Computed values

Ag₂Pt₃Ni (P3̄m1) was studied in r²SCAN, where its rigidity modulus equals 61.5 GPa, its tensile modulus equals 166 GPa, its Poisson's ratio equals 0.35, its crystallographic density Dx equals 15.7 g/cm3, its bulk modulus equals 187 GPa and its elastic anisotropy (universal index) equals 1.3.

Within r²SCAN, Mo₄TaTi (Cmmm) is found to have a rigidity modulus of 106 GPa, a tensile modulus of 275 GPa, a Poisson's ratio of 0.30, a crystallographic density Dx of 10.6 g/cm3, a bulk modulus of 229 GPa and an elastic anisotropy (universal index) of 0.23.

Within r²SCAN, MgBaF₄ (Cmcm) is found to have a rigidity modulus of 34.4 GPa, a tensile modulus of 86.7 GPa, a Poisson's ratio of 0.26, a crystallographic density Dx of 4.63 g/cm3, a bulk modulus of 57.0 GPa and an elastic anisotropy (universal index) of 0.90. Measurements on MgBaF4 (orthorhombic, Cmc21) find a shear modulus of 33.18 GPa (293 K, Hill average of measured single-crystal constants, ultrasonic pulse), a Poisson's ratio of 0.269 (293 K, Hill average of single-crystal constants, ultrasonic pulse), a density of 4.539 g/cm³ (293 K, X-ray density) and a bulk modulus of 60.65 GPa (293 K, adiabatic, Hill average of measured single-crystal constants, ultrasonic pulse).

In₃RhSc₃Ge₂ (P6̄2m) was studied in r²SCAN, where its rigidity modulus equals 56.1 GPa, its tensile modulus equals 141 GPa, its Poisson's ratio equals 0.26, its crystallographic density Dx equals 6.78 g/cm3, its bulk modulus equals 97.8 GPa and its elastic anisotropy (universal index) equals 0.16.

Within r²SCAN, Ni₈GeAs₂ (C2/m) is found to have a rigidity modulus of 42.2 GPa, a tensile modulus of 118 GPa, a Poisson's ratio of 0.39, a crystallographic density Dx of 9.02 g/cm3, a bulk modulus of 183 GPa and an elastic anisotropy (universal index) of 3.8.

Within r²SCAN, ordered Y₄Sn₀.₅Ge₂.₅ (I4̄) is found to have a rigidity modulus of 43.9 GPa, a tensile modulus of 109 GPa, a Poisson's ratio of 0.24, a crystallographic density Dx of 5.57 g/cm3, a bulk modulus of 69.4 GPa and an elastic anisotropy (universal index) of 0.32.

RhYGe₃ (I4mm) was studied in r²SCAN, where its rigidity modulus equals 40.1 GPa, its tensile modulus equals 107 GPa, its Poisson's ratio equals 0.34, its crystallographic density Dx equals 7.21 g/cm3, its bulk modulus equals 110 GPa and its elastic anisotropy (universal index) equals 0.05.

Within r²SCAN, Al₃HfSc₄ (P4/mmm) is found to have a rigidity modulus of 46.2 GPa, a tensile modulus of 117 GPa, a Poisson's ratio of 0.26, a crystallographic density Dx of 4.50 g/cm3, a bulk modulus of 81.8 GPa and an elastic anisotropy (universal index) of 5.6.

Within r²SCAN, AlPd₆Ti (P4/mmm) is found to have a rigidity modulus of 73.1 GPa, a tensile modulus of 194 GPa, a Poisson's ratio of 0.33, a crystallographic density Dx of 10.1 g/cm3, a bulk modulus of 189 GPa and an elastic anisotropy (universal index) of 1.2.

Within r²SCAN, Cr4RuPt (F-43m) is found to have a rigidity modulus of 136 GPa, a tensile modulus of 352 GPa, a Poisson's ratio of 0.29, a crystallographic density Dx of 11.4 g/cm3, a bulk modulus of 282 GPa and an elastic anisotropy (universal index) of 0.08.

Within r²SCAN, In₅PtY (P4/mmm) is found to have a rigidity modulus of 29.2 GPa, a tensile modulus of 77.6 GPa, a Poisson's ratio of 0.33, a crystallographic density Dx of 8.72 g/cm3, a bulk modulus of 76.3 GPa and an elastic anisotropy (universal index) of 0.42.

Within r²SCAN, Ga₂Ta₄N (Pbam) is found to have a rigidity modulus of 113 GPa, a tensile modulus of 288 GPa, a Poisson's ratio of 0.27, a crystallographic density Dx of 13.5 g/cm3, a bulk modulus of 212 GPa and an elastic anisotropy (universal index) of 0.23.